First-principles data

[DFT-HSE06] tetragonal hafnium(IV) silicate (space group I4_1/amd, no. 141), point defect Si_Hf, net spin 1 μB at charge +1 and 0 μB at charge 0 (remark: the same atoms are lower as another defect; such values missed their lab check): Franck–Condon shift dFC in charge state +1, from the geometry of charge state 0 = 0.83 eV, Huang-Rhys parameter for charge state +1, from the relaxed geometry of charge state 0 = 21, effective mode energy in charge state +1, one-dimensional +1/0 configuration coordinate = 30 meV, Franck–Condon shift dFC in charge state 0, from the geometry of charge state +1 = 1.26 eV, Huang-Rhys parameter for charge state 0, from the relaxed geometry of charge state +1 = 29, effective mode energy in charge state 0, one-dimensional +1/0 configuration coordinate = 37 meV